Simulation summary

Compound & Symmetry & Functional & Lowest optical phonon at the zone centre (negative if imaginary) [cm⁻¹] \\
\hline
Pt2B & P63/mmc & PET-OMat-S (machine-learned potential) & 20.94 \\